Simulation summary

An O atom (bonded to 2 In and 1 Ga; 3.32 Å from the defect) at an O vacancy holding one H (charge -1; as H on metal; the missing O was bonded to 3 In; nearest metals In at 2.0 Å, In at 2.2 Å, In at 2.3 Å, Ga at 3.2 Å and Zn at 3.6 Å) in amorphous InGaZnO4 of low density (4.75 g/cm³) was studied in HSE06 on r2SCAN geometries (remark: such values missed their lab check; a learned potential made the glass; it may ionize in a larger cell; metals trap two of the electrons, and in HSE06 such forms are almost never as stable as charge +1), where its nuclear quadrupole coupling constant C_Q of ¹⁷O equals 5.84 MHz.